crystal	symmetry	case	method	remark	result
Al4CuNi5	P4/mmm, No. 123	keeping the Ni5CuGa4 lattice	vdW-DF-cx	-	DOS within ~0.2 eV of E_F 0.466 states/eV per atom
infinite-layer CuSrO2	P4/mmm, No. 123	-	optB88-vdW	-	DOS within ~0.2 eV of E_F 0.186 states/eV per atom; average Fermi velocity 6.559 10⁵ m/s; G_VRH 68.00 GPa; Young's modulus (Voigt–Reuss–Hill average) 169.9 GPa; C11 241.3 GPa; C12 116.9 GPa
Ta5V2	I4/mmm, No. 139	-	DFT (PBEsol)	-	DOS within ~0.2 eV of E_F 1.397 states/eV per atom
RhBa4P	C2/m, No. 12	(001) plane strained biaxially by -1.6%	r2SCAN meta-GGA	-	DOS within ~0.2 eV of E_F 0.636 states/eV per atom; strain energy per atom 2.188 meV per atom; average in-plane stress (tensile positive) -0.363 GPa
AlIr7	I4/mmm, No. 139	keeping the Ni7Al lattice	DFT-LDA	-	DOS within ~0.2 eV of E_F 0.501 states/eV per atom
rock-salt CdO	-	-	DFT (PBEsol)	-	DOS within ~0.2 eV of E_F 0.244 states/eV per atom; average Fermi velocity 2.312 10⁵ m/s; G_VRH 48.24 GPa; Young's modulus (Voigt–Reuss–Hill average) 130.3 GPa; C11 214.1 GPa; C12 111.4 GPa
CuPt-ordered InAs0.5Sb0.5	-	at 2 gigapascals	HSE06 hybrid DFT	-	DOS within ~0.2 eV of E_F 0.012 states/eV per atom
MnPt4Fe5	P4/mmm, No. 123	-	DFT-LDA	doubtful	DOS within ~0.2 eV of E_F 0.877 states/eV per atom; electron spin polarization in an energy window around E_F -13.02 %; largest on-site spin moment 2.713 μ_B
YB6	Pm-3m	+3% uniaxial strain along [111]	mBEEF	-	DOS within ~0.2 eV of E_F 0.115 states/eV per atom; strain energy per atom 2.509 meV per atom; uniaxial normal stress (compression negative) 2.612 GPa
PbBaNCl	Pmm2, No. 25	-	BEEF-vdW	-	DOS within ~0.2 eV of E_F 0.291 states/eV per atom; average Fermi velocity 3.330 10⁵ m/s
B20 CrGe	P213, No. 198	+1.5% strain along the [111] axis, no transverse cell relaxation	DFT (PBEsol)	-	DOS within ~0.2 eV of E_F 0.966 states/eV per atom; electron spin polarization in an energy window around E_F 32.06 %; largest on-site spin moment 0.855 μ_B; strain energy per atom 2.740 meV per atom; uniaxial normal stress (compression negative) 4.439 GPa
ZnPd3Y2Si4	P-4m2, No. 115	-	DFT-LDA	-	DOS within ~0.2 eV of E_F 0.295 states/eV per atom
Zn4AuHf	P6/mmm, No. 191	-	TPSS	-	DOS within ~0.2 eV of E_F 0.354 states/eV per atom
A-type Ce2O3	-	-	DFT (PBEsol)	doubtful	DOS within ~0.2 eV of E_F 1.701 states/eV per atom
omega-phase Ti	-	+3.6% shear deformation between [11-20] and [1-100]	HSE06 hybrid DFT	-	DOS within ~0.2 eV of E_F 0.467 states/eV per atom; average Fermi velocity 2.281 10⁵ m/s; strain energy per atom 4.843 meV per atom; shearing stress 2.587 GPa
PbCoRh2	I4/mmm, No. 139	-	r2SCAN meta-GGA	doubtful: it relaxed to a cell whose proportions differ from the given one's by over 8%	DOS within ~0.2 eV of E_F 0.362 states/eV per atom; average Fermi velocity 5.993 10⁵ m/s; electron spin polarization in an energy window around E_F -9.82 %; G_VRH 44.51 GPa; Young's modulus (Voigt–Reuss–Hill average) 123.1 GPa; C11 223.6 GPa
Zn5IrZr	P4/mmm, No. 123	-	LAK	-	DOS within ~0.2 eV of E_F 0.263 states/eV per atom
Co2Sc2Mg3	C2/m, No. 12	[001] axis strained uniaxially by -1.6%	r2SCAN meta-GGA	-	DOS within ~0.2 eV of E_F 0.584 states/eV per atom; strain energy per atom 0.803 meV per atom; uniaxial normal stress (compression negative) -0.881 GPa
Y2PN2	I4/mmm, No. 139	keeping the U2PN2 lattice	DFT-LDA	-	DOS within ~0.2 eV of E_F 0.908 states/eV per atom
WY2	I4/mmm, No. 139	at 4 gigapascals	HSE03	-	DOS within ~0.2 eV of E_F 1.328 states/eV per atom; average Fermi velocity 3.581 10⁵ m/s
CoY3Te	P21/m, No. 11	+1.5% shear deformation between [010] and [100]	r2SCAN meta-GGA	-	DOS within ~0.2 eV of E_F 0.635 states/eV per atom; strain energy per atom 0.667 meV per atom; shearing stress 0.542 GPa
Al6Cu2NiPt	P3m1, No. 156	-	DFT (PBEsol)	-	DOS within ~0.2 eV of E_F 0.188 states/eV per atom
TaP	P-62m, No. 189	-	r2SCAN meta-GGA	-	DOS within ~0.2 eV of E_F 0.383 states/eV per atom
CoTi3Hf3SeS	P-6, No. 174	-	HSE06 hybrid DFT	-	DOS within ~0.2 eV of E_F 0.387 states/eV per atom; G_VRH 91.30 GPa; Young's modulus (Voigt–Reuss–Hill average) 228.5 GPa; C11 256.4 GPa; C12 93.21 GPa; C13 104.1 GPa